Calculated properties

isolated Al adatom on Cu(110) under 3% biaxial tensile strain
functional: transition-state theory on RPBE with r2SCAN+rVV10's prefactor
remark: not checked against measurements; the adatom is metastable, as it's lower once it enters or rearranges the surface; only a scale, as the barrier is under 3 kT
rate constant k<sub>hop</sub>(400 °C) per path, easiest direction: 1.9e+11 s⁻¹

one Nb adatom at the A step of Re(0001), the step with a square microfacet
functional: transition-state theory on r2SCAN+rVV10
remark: this method missed its lab check on barriers
Γ<sub>edge</sub> per path for hops along the step foot at 25 °C: 44000 s⁻¹
Γ<sub>edge</sub> per path for hops along the step foot at 100 °C: 1.7e+06 s⁻¹
Γ<sub>edge</sub> per path for hops along the step foot at 250 °C: 1.1e+08 s⁻¹
Γ<sub>edge</sub> per path for hops along the step foot at 400 °C: 1.2e+09 s⁻¹

amorphous In-Ga oxide (In:Ga = 2:1), Ga atom (bonded to 4 O; 3.34 Å from the defect) at an O vacancy (charge +2; the missing O was bonded to 3 In and 1 Ga; nearest metals In at 2.4 Å, Ga at 2.5 Å, In at 2.5 Å, In at 2.6 Å and Ga at 3.3 Å)
functional: r²SCAN
remark: such values missed their lab check; a learned potential made the glass; includes a lasting rearrangement of the glass; the sign means little, as η is near 1
⁷¹Ga C_Q: 19.1 MHz
electric field gradient asymmetry parameter: 0.94

In_3 cluster on monolayer MoSe<sub>2</sub>, lowest form found, unreacted with the surface
functional: GGA-PBEsol
remark: the same calculation in r2SCAN+rVV10 missed its lab check
energy released per atom when isolated adatoms aggregate into the cluster (positive if exothermic): 0.37 eV
detachment energy of one atom to an isolated adatom: 0.75 eV
cohesive energy per atom of the adsorbed cluster, including its bonding to the surface, vs. free atoms (positive = bound): 1.58 eV

amorphous InGaZnO4 of low density (4.75 g/cm³), O atom (neighbours Ga at 1.83 Å (which has 4 O), Ga at 1.87 Å (4 O), In at 2.36 Å (6 O)), defect-free, quenched sample 8, rearranged to a lower form, 1 eV broadening, energy scale calibrated to ZnO's measured peak
functional: r2SCAN with half a core hole
remark: such values missed their lab check; a learned potential made the glass
leading-edge position of the O K-edge XAS at σ<sub>abs</sub> = 0.25 Mb: 531.83 eV
centroid energy of the O K-edge absorption spectrum between 528 and 548 eV: 538.83 eV
photon energy of the 1st of 3 absorption maxima at the oxygen K edge: 534.8 eV
photon energy of O K-edge absorption peak 2 of 3: 540.2 eV
oxygen K-edge NEXAFS peak position (3rd peak out of 3): 544.4 eV

zinc oxide, Cu<sub>Zn</sub>-Si<sub>Zn</sub>, charge +2, spin 1/2, about C1 symmetry, nucleus: Cu with 3 O at 1.88 to 1.89 Å, part of the defect and with the most spin
functional: DD-PBE0 on HSE06 geometries
remark: transition-metal guests' couplings missed their lab check; much of the isotropic part may be the PAW potential's error; the orbital term is left out, and may be large
isotropic hyperfine coupling constant a<sub>iso</sub> for ⁶³Cu: -259 MHz

SiClI* → SiI* + Cl* on the Ni/Si-terminated NiSi(010) surface (lattice parameters b < a < c)
functional: r2SCAN+rVV10//rev-vdW-DF2
remark: the same calculation in rev-vdW-DF2 missed its lab check
E<sub>a</sub> from the adsorbed reactant: 0.74 eV

chlorine-terminated Si(001) 2×1 surface, band of the symmetric Si-Cl stretch of Cl bonded to Si (mixed with the Ge-Si stretch of Si bonded to three Cl and Ge; one mode per cell) at the reacting site after the step SiCl2(g) + Cl* → SiCl3* (at a surface Ge atom next to Ge), 2.4 nm² cell
functional: r2SCAN+rVV10
remark: not checked against measurements; the product may have lower forms
surface-normal component of the infrared intensity per cell: 20 km/mol